CuCrO4 [Cmcm], (010) surface
functional: r2SCAN+U+rVV10
surface energy: 0.45 J/m2